First-principles data

* O_i near the a-SiO$_{2}$/a-InGaZnO$_{4}$ interface, 1.8 Å into the amorphous SiO2 from interface 1, bonded to 2 Si at charge +2, bonded to 2 Si at charge -2, Fermi level at the VBM of amorphous InGaZnO4, against O2 molecules: DFT (r2SCAN) (remark: one site in one model; includes a wider rearrangement of the stack; the defect moves or rebonds away from this site; not converged with the cell's size; not checked against measurements) defect formation energy in charge state +1 1.62 eV
* hafnon (hafnium silicate), F$_{\mathrm{O}}$–V$_{\mathrm{O}}$ center, charge -1, atom: Hf with 6 O at 2.09 to 2.31 Å and 1 F at 2.21 Å, 2.2 Å from the defect: DFT (r2SCAN) net Bader charge on Hf in the ground state 2.58 e, change in Hf Bader charge relative to the perfect crystal -0.16 e
* hydroxylated monoclinic HfO$_{2}$(-111) surface bearing 2.3 terminal OH, 2.3 bridging OH and 2.3 H$_{2}$O per nm², reaction O-H* + AlCl3 → O-AlCl2* + HCl (first ligand exchange), computational cell spanning 1.31 nm^2: transition-state theory on r2SCAN+rVV10 (remark: this method missed its lab check on barriers; other bonds change too; the products lie above the transition state) base-10 log of the elementary-step rate constant, in s⁻¹, from the adsorbed initial state at 100 °C 4.9, base-10 log of the elementary-step rate constant, in s⁻¹, from the adsorbed initial state at 200 °C 6.6, base-10 log of the elementary-step rate constant, in s⁻¹, from the adsorbed initial state at 300 °C 7.7, base-10 log of the elementary-step rate constant, in s⁻¹, from the adsorbed initial state at 400 °C 8.4
* free-standing wurtzite (P6_3mc) AlN(10-10) slab with 6 cation layers, 1 Sc_Al in a bare 3×2 cell of 92 Å², dopants in the first subsurface cation layer: LDA on r2SCAN+rVV10 geometries (remark: the same calculation in r2SCAN+rVV10 missed its lab check) segregation energy from the film center, negative if favorable -0.109 eV per Sc
* unmodified WO$_{3}$(001) in the monoclinic phase, ordered monolayer of the carboxylic acid C8H8O2 (R-COOH → RCOO* + H*, R = benzyl, H* on a surface anion): r2SCAN+rVV10 on rev-vdW-DF2 geometries (remark: not checked against measurements; a small difference, which magnifies errors; at one density or more, protons moved, so the layer isn't quite the equation's product) incremental reaction energy per added molecule (1.84 → 3.69 nm⁻², negative if exothermic) -1.8 eV
* C$_{2}$H$_{2}$_ads → CHC_ads + H_ads on aluminum-terminated NiAl(100): optB88-vdW//rev-vdW-DF2 (remark: not checked against measurements) reaction energy with each species adsorbed separately 0.50 eV
* amorphous InGaZnO_x (In/Ga/Zn molar ratio 1/4/1), O atom (bonded to 3 Ga; 1.98 Å from the defect) at interstitial H (charge +1; as a hydroxyl; nearest metals Zn at 2.4 Å, Ga at 2.6 Å, In at 2.7 Å, Ga at 2.9 Å and Ga at 3.3 Å): HSE06 on r2SCAN geometries (remark: such values missed their lab check; a learned potential made the glass) ¹⁷O quadrupolar coupling constant C_Q 4.88 MHz
* silyl-transfer reaction WO$_{2}$Cl$_{2}$ + SiHCl$_{3}$ → WO$_{2}$(SiCl$_{3}$)Cl + HCl in the gas phase: PBE0-D3(BJ)//ωB97X-D3(BJ) (remark: not checked against measurements) enthalpy barrier at 298 K with respect to the free reactants on the singlet potential energy surface 162.7 kJ mol⁻¹
* MoO$_{2}$I$_{2}$* → MoOI$_{2}$* + O* on Mo(110) precovered with 5.3 I/nm², periodic surface cell of 1.12 square nanometres: harmonic transition-state theory on optB88-vdW//rev-vdW-DF2 (remark: the same calculation in rev-vdW-DF2 missed its lab check on clean surfaces' barriers; the layer rearranges into a higher form than its reference, and a lower one may exist; the barrier may be too high, as the path starts above the reactants' lowest state; may be too fast, as any rise to the separated fragments isn't counted) log10 of the rate constant of the forward reaction in s⁻¹ at 200 °C 1.4, log10 of the rate constant of the forward reaction in s⁻¹ at 300 °C 3.4, log10 of the rate constant of the forward reaction in s⁻¹ at 400 °C 4.8
* GaAlSb2 (space group P-4m2), B on Ga's site, an ordered alloy, in the growth that favours it most, with chemical potentials relative to the elements of 0 eV for B and -0.41 eV for Ga: r2SCAN+rVV10 with HSE06 band edges (remark: not checked against measurements) formation energy in the 0 charge state with the Fermi level at the valence band maximum 1.48 eV, energy of defect formation with the Fermi level at the gap centre 1.48 eV
* a free-standing (0001) film of 6 cation layers cut from wurtzite (P63mc) GaN, 2×2 cell, with 4 × (NH2⁻ added on the positive face and H⁺ added on the negative face) per 35 Å² cell: r2SCAN+rVV10 (remark: not checked against measurements) bulk-normalized polar displacement at the slab center (component along the bulk polarization) 109 %, magnitude of the in-plane cation off-centering relative to the anions at the slab center 0.000 Å, polar displacement of cations relative to anions at the film center, toward the positive surface 0.699 Å
* monoclinic arsenic selenide (space group P2$_{1}$/c, #14), Pd$_{\mathrm{As}}$, Wyckoff site 4e with 3 Se neighbors at an average distance of 2.42 Å, chemical potentials set to those of the pure elements: r2SCAN+rVV10 with HSE06 band edges (remark: not checked against measurements) energy of defect formation with the Fermi level at the gap centre 0.90 eV, stable charge state q at midgap E$_{F}$ 0.00 e
* clean Au(111), ordered monolayer of the amine C18H39N (R-NH2 → RNH2*, R = octadecyl), 5.49 molecules/nm², 2 per cell: r2SCAN+rVV10 on rev-vdW-DF2 geometries (remark: not checked against measurements; without the herringbone reconstruction) WF of the uncoated surface 5.28 eV
* Ir(acac)(CO)$_{2}$ on Ir(111) pre-covered with 23.0 B atoms per nm², 1.61 nm² cell, acac: acetylacetonate: rev-vdW-DF2 (remark: this method missed its lab check on clean surfaces; the layer has a lower arrangement that the search missed; the search may have missed a lower arrangement of the layer) ΔE$_{ads}$ (negative for stable adsorption) -2.64 eV
* 4H-silicon carbide, Mo$_{\mathrm{i}}$, 4H polytype, charge +3, spin 3/2, about C3v symmetry, nucleus: Si with 4 C at 1.87 to 1.88 Å, 3.97 Å from the atom with the most spin, mean of 3 alike: PBEsol on HSE06 geometries (remark: the ground state is unsure; the isotropic part lacks core polarization) ²⁹Si a$_{iso}$ 3.21 MHz, b(²⁹Si) (A∥ = a + 2b) 0.07 MHz
* Co (cobalt) (space group Fm-3m, #225), adsorbed atomic H on the (111) surface, surface: vicinal (332) (unreconstructed), step: B (close-packed, triangular microfacet), terrace width: 11.3 Å, coverage: 1 H/7.3 Å of step, site: mid-terrace fcc hollow, coordination: 3 Co_terrace: DFT-PBEsol (remark: not checked against measurements) relative energy ΔE with respect to the most favorable terrace site 0.00 eV
* 8-formula-unit CaTiO$_{3}$ perovskite supercell with 2 Nd substituted for Ca and 2 Al for Ti, single special quasirandom structure, zero stress, SG Pm, pseudocubic a ≤ b ≤ c, monodomain, 0 K, clamped: r2SCAN+rVV10 with PBEsol's Born charges and ε∞ (remark: this method missed its lab check; the perovskite cell's tilts and polarity may come from its cation order; the cell is polar, so this may be a frozen ferroelectric's response; r2SCAN+rVV10 overestimates undoped CaTiO3's permittivity) dielectric constant along a between fields of ±1 MV/cm 103, field-induced polarization along a at 1 MV/cm 9.01 μC cm⁻², stored energy density at 1 MV/cm along a 3.56 J/cm³
* the reaction ScI3* + Al* → ScI2* + AlI* on Al/Sc-terminated Al3Sc(111) precovered with 16.4 Al per nm², 1.16 nm² cell: optB88-vdW//rev-vdW-DF2 (remark: the same calculation in rev-vdW-DF2 missed its lab check on clean surfaces' barriers; the surface itself rearranges) ΔE$_{TS}$ relative to the clean surface (gas-phase reference for both) 0.04 eV
* phosphorus impurity at the asymmetric Σ9 CSL boundary on (111)/(-1-15), tilted about [1-10], in fcc Cu, A = 1.00 nm² per solute: DFT (r2SCAN) (remark: this method missed its lab check) segregation energy at the most stable site, relative to a substitutional site in bulk Cu (negative = favorable segregation) -0.50 eV
* amorphous Ga-Zn-O with Ga:Zn = 2:1, O atom (bonded to 2 Ga and 1 Zn; 3.16 Å from the defect) at an O vacancy (charge 0; the missing O was bonded to 2 Ga and 1 Zn; nearest metals Zn at 1.6 Å, Ga at 1.7 Å, Ga at 2.4 Å, Ga at 3.1 Å and Ga at 3.2 Å): DFT (r2SCAN) (remark: such values missed their lab check; a learned potential made the glass) ¹⁷O quadrupolar coupling constant C_Q 5.11 MHz, quadrupole asymmetry parameter η 0.62
* rutile tin dioxide, tin-site vanadium, charge 0, spin 1/2, about D2h symmetry, nucleus: O with 3 Sn at 2.05 to 2.07 Å, 3.8 Å from the atom with the most spin, mean of 4 alike: PBEsol on HSE06 geometries isotropic ¹⁷O hyperfine constant A$_{iso}$ -16.7 MHz, anisotropic ¹⁷O hyperfine coupling constant b (A∥ = a + 2b) -0.33 MHz, ¹⁷O quadrupole coupling constant 6.51 MHz, atomic spin population (Voronoi partitioning) 0.004 electrons
* amorphous In-Ga oxide (In:Ga = 1:1), O atom (bonded to 4 In; 2.93 Å from the defect) at two interstitial H from a split H2 (charge 0; as one H on metal and a hydroxyl; the metals nearest to either H are In at 1.8 Å, Ga at 2.3 Å, In at 2.7 Å, In at 2.7 Å and In at 2.8 Å): DFT (r2SCAN) (remark: such values missed their lab check; a learned potential made the glass; the sign means little, as η is near 1) ¹⁷O quadrupolar coupling constant C_Q -1.65 MHz, quadrupole asymmetry parameter η 0.93
* gaseous CH3CCl3, name: 1,1,1-trichloroethane: G0W0@ωB97X-D3(BJ)//ωB97X-D3(BJ) (remark: not checked against measurements) vertical ionization energy from occupied level 8 (counted from the HOMO, degenerate levels as one) 24.2 eV, vertical ionization energy from occupied level 9 (counted from the HOMO, degenerate levels as one) 25.4 eV, vertical ionization energy from occupied level 10 (counted from the HOMO, degenerate levels as one) 29.1 eV
* the aqueous cleavage of the Ti-O bond of Ti(OH)3-OTi(OH)3 (a cluster model of TiO2) by HO2⁻ (keeping its O-O bond), 3 further explicit waters, etchant at 1 mol/L, a path on which the metal first binds the new group: ωB97M-V/C-PCM//B3LYP-D4 (remark: this method missed its lab check; the metal has fewer neighbors than in many solids, so may react far more easily than its film; the metal may hold too few waters; ωB97M-V's barriers on metals are below measured ones; forms with a further bridge, which can be much lower, were left out) Gibbs free energy of activation ΔG‡ at 25 °C for the greatest climb from the reactants or any previously reached minimum 36.3 kJ mol⁻¹, log10 of the per-bond transition state theory rate in s⁻¹ at 25 °C in 1 M etchant 6.4
* hydroxylated alpha-phase Al$_{2}$O$_{3}$ (0001) with 15.3 × 10¹⁴ bridging OH groups per cm², surface Al atom (bonded to 5 O; 1.4 Å below the adsorbate-free surface's top heavy atom; one of 2 alike) beside reacted TaBr5 (turned into Br5HOTa (with OH from the slab, with no bond to the surface)), areal coverage of 0.73 per square nanometer: PBEsol ΔSCF on r2SCAN+rVV10 geometries (remark: its lab check passed, but had no case like this; its calibration, in a metal, may not carry over; other products may be lower) Al 2p3/2 BE (vs. E$_{vac}$ of the adsorbate-free surface, one-point calibration to experiment) 77.70 eV
* amorphous InGaZnO$_{4}$ slab bearing 6.9 OH per square nanometer of surface, band of the O-H stretch of OH bonded to two Zn (one mode per cell) at the reacting site before the step O-H* + WF6 → O-WF5* + HF, slab model with a cell area of 1.2 nm²: rev-vdW-DF2 (remark: such values missed their lab check in r2SCAN+rVV10; one small patch, and a learned potential made the glass) ω$_{harm}$ 3507 cm-1
* sinoite (disilicon dinitride oxide), B$_{\mathrm{Si}}$–N$_{\mathrm{O}}$ center, charge +1, spin 1/2, about C1 symmetry, nucleus: Si with 1 O at 1.60 Å and 3 N at 1.70 to 1.81 Å, 2.68 Å from the atom with the most spin: PBEsol on HSE06 geometries (remark: the isotropic part lacks core polarization) ²⁹Si a$_{iso}$ -46.3 MHz, b(²⁹Si) (A∥ = a + 2b) -5.02 MHz
* rhodium (111) surface, bare before adsorption, with 1.3 × 10¹⁴ Cl atoms/cm² adsorbed, in-plane supercell area: 0.75 nm2: r2SCAN+rVV10 (remark: from a provisional projection; its electronic state is in doubt; r2SCAN+rVV10's magnetism here may be an artefact) ⟨ICOHP⟩ of intact Rh–Rh back bonds, before modification, surface Rh sites taking up 1 added Cl -1.27 eV, average back-bond ICOHP to Rh after surface modification (unbroken bonds, surface Rh with 1 added Cl) -1.18 eV
* monolayer MgCl$_{2}$ on monolayer PtSe$_{2}$ in antiparallel AbC AcB stacking, stacking listed bottom to top, anions in uppercase, layers strained to a common in-plane lattice constant: r2SCAN+rVV10 (remark: not checked against measurements) interlayer distance between facing atomic planes 3.212 Å, electrostatic potential of the top vacuum region relative to the bottom one 174.7 mV, interlayer shear mode frequency in the rigid-layer approximation 17.0 cm-1, rigid-layer breathing mode frequency 32.8 cm-1, electron transfer from the bottom layer to the top layer -4.43 ×10¹² cm⁻²
* reaction SiH3CH3* → SiH2CH3* + H* on Si-terminated IrSi(011) (axes b < a < c) precovered with 4.4 PF3 per nm², periodic surface cell of 1.57 square nanometres: r2SCAN+rVV10//rev-vdW-DF2 (remark: the same calculation in rev-vdW-DF2 missed its lab check on clean surfaces' barriers) intrinsic activation energy of the surface step, from the adsorbed reactant 0.06 eV, E$_{a}$,rev (from separately adsorbed products) 1.05 eV
* Au_2 on clean RuAl(110), most stable horizontal arrangement: DFT-PBEsol shortest Au-Au internuclear distance in the cluster 2.83 Å, minimum distance to surface Al atoms 2.56 Å, net Bader charge of the cluster -0.93 e, net spin magnetization of the cluster by Hirshfeld partitioning 0.0 μ_B, adhesion energy relative to the free cluster frozen in its supported geometry (positive = bound) 5.31 eV
* NiSi (nickel monosilicide) (space group Pnma, #62), Ge-O pair (Ge on Si's site and O off-centre on a vacant Ni site), structure type: MnP, supercell size: 96 sites: DFT (r2SCAN) distance between the germanium and oxygen atoms in the most energetically favorable arrangement found 2.95 Å